DFT results

Task: estimate the DFT (r2SCAN) result for C on Si's site at the C core of the basal 90° Shockley partial in SiC in P63mc (4H polytype, Burgers vector 1/3⟨1-100⟩, line along ⟨11-20⟩, glide plane (0001), core structure: glide set, with the double-period reconstruction, one defect per 12.3 Å of line) (remark: this method missed its lab check in Si).
Answer: E_b to the dislocation (q = 0, E_b > 0 attractive) 1.01 eV

Q: What does rev-vdW-DF2 give for AlI3_ad on the mixed Al–Co termination of CoAl(110) already covered by Co adatoms at an areal density of 17.6 nm⁻² (in-plane cell area 0.91 nm²) (remark: a pose with a barely broken bond is lower; close to its periodic image, so may depend on the cell's size; an adsorbate has partly split; an adsorbed state may be short-lived; it may split as it lands; a ligand has nearly left the adsorbed molecule)?
A: The Bader charge on the adsorbate (net) is 0.36 e, the work function change upon adsorption, ΔΦ is -0.19 eV and the highest harmonic wavenumber of the adsorbate is 404 cm^-1.

Task: estimate the r2SCAN+rVV10 on rescaled rev-vdW-DF2 geometries result for a single Ge-for-Ti substitution 1.3 Å deep in the Si-terminated C49-TiSi2(021) slab (cell axes a < c < b, Ge moves off the lattice site on relaxation) (remark: the same calculation in rev-vdW-DF2 missed its lab check on pure metals; the real surface would probably be partly covered by its own adatoms; a host atom moved far off its site).
Answer: substitution energy of Ge for Ti relative to bulk Ge and bulk Ti 2.89 eV

Q: What does HISS give for the N-vacancy pair (N_O–V_O) in monoclinic hafnium oxide in #14 (4-fold Hf-coordinated O site (mean distance 2.20 Å) and 4-fold Hf-coordinated O site (mean distance 2.20 Å), total magnetic moment 0 μB for q = -1 and 1 μB for q = -2, metastable configuration for q = -2) (remark: the pair isn't bound at some charges; the host also self-traps holes; such values missed their lab check)?
A: The E_em for hole capture at q = -2 (vertical, if radiative) is 5.54 eV.